Simulation summary

Task: estimate the transition-state theory on r2SCAN+rVV10 result for one H2O molecule in SiO₂ in the amorphous state (one amorphous cell, at its Si11O11 ring bottleneck, nearest atom 2.18 Å from the center in the gas-free matrix, minimum penetrant–matrix distance H–O 1.71 Å) (remark: this method missed its lab check on average over such films; a learned potential made the glass; may hold only below about 10^5 Pa; a lower path may be missing; the top is approximate, as no saddle converged; uncertain by an order of magnitude or more; a real film may be far more permeable).
Answer: log_10 of the 25 °C dilute-gas permeability through that cell, expressed in mol s⁻¹ m⁻¹ Pa⁻¹ -18.7

Task: estimate the transition-state theory on r2SCAN+rVV10 result for one H2O molecule in amorphous SiCN:H with a hydrogen content of 39 at.% (simulation cell Si₃₆N₂₂C₂₈H₅₄) (diffusion bottleneck in a single cell, its center 2.03 Å from the closest atom of the guest-free glass, closest contact d(H···H) = 1.46 Å) (remark: not checked against measurements; the glass is a bond-switching model; for the intact gas, which may also react with the glass; uncertain by an order of magnitude or more; a real film may be far more permeable).
Answer: log_10 of the 200 °C dilute-gas permeability through that cell, expressed in mol s⁻¹ m⁻¹ Pa⁻¹ -13.4 and log_10 of the 400 °C dilute-gas permeability through that cell, expressed in mol s⁻¹ m⁻¹ Pa⁻¹ -13.8